CaHfO2F2 [R3m], (11-20) surface, 5.5 Å film; DFT-LDA; surface energy: 1.00 J/m2
NiCu5 [P2/m], (001) surface, 6.2 Å film; DFT (PBE); surface energy: 1.33 J/m2
TiVSi4 [P2/c], (001) surface, 8.1 Å film; PET-OMat-S (machine-learned potential); surface energy: 2.32 J/m2
rhombohedral elemental antimony [#166], (0001) facet, 11.1 Å film; DFT-LDA (remark: doubtful: it includes the strain energy of another functional's geometry); surface energy: 0.36 J/m2
MnNiP [Pnma], (010) surface, 5.2 Å film; DFT-LDA; surface energy: 2.42 J/m2
hexagonal GST-124 [#166], (10-11) facet, 11.2 Å film; DFT (PBE); surface energy: 0.22 J/m2
β-trisilicon tetranitride, (0001) facet, 5.8 Å film; PW91 (remark: doubtful: it includes the strain energy of another functional's geometry); surface energy: 2.61 J/m2; vs expt.: Si3N4 (phase not stated): mean surface energy = 1.8 J/m² (clean powder)
ordered GaP0.4As0.6 [#8], (010) facet, 5.9 Å film; revPBE (remark: doubtful: it includes the strain energy of another functional's geometry); surface energy: 0.58 J/m2
ZnFe2LiAs2 [#51], (110) facet, 3.8 Å film; vdW-DF (remark: doubtful: it includes the strain energy of another functional's geometry); surface energy: 1.02 J/m2
umangite (Cu3Se2), (100) facet, 6.4 Å film; optB88-vdW (remark: doubtful: it includes the strain energy of another functional's geometry); surface energy: 1.09 J/m2
MnFe [Pm-3m], (110) surface, 11.6 Å film; DFT-LDA (remark: doubtful); surface energy: 3.11 J/m2
MoNb2CN2 [#187], (11-20) facet, 4.4 Å film; MACE-MPA-0 (machine-learned potential); surface energy: 2.23 J/m2
WZ indium(III) phosphide, (10-10) facet, 14.2 Å film; Vashishta (force field); surface energy: 0.50 J/m2; vs expt.: InP (F-43m): surface energy = 0.86 J/m² ((110) face, fracture surface energy)
Ta2W2CN3 [P3m1], (11-20) surface, 4.4 Å film; DFT (PBEsol); surface energy: 3.25 J/m2
ordered CdSe0.25Te0.75 [#160], (11-20) facet, 9.2 Å film; PET-MAD-S 1.6 (machine-learned potential); surface energy: 0.27 J/m2
VTiO4 [#65], (010) facet, 13.2 Å film; vdW-DF2 (remark: doubtful: it includes the strain energy of another functional's geometry); surface energy: 0.42 J/m2